DFT results

Compound, Space group, Case, Method, Mean NN distance [angstrom], Distance between the top and bottom atomic planes of the slab [angstrom], Minimum nearest-neighbour distance [angstrom]
orthorhombic Mn3S2Se, "Immm, No. 71", "(010) facet, 7.3 Å film", LDA, 2.321, 5.021, 2.183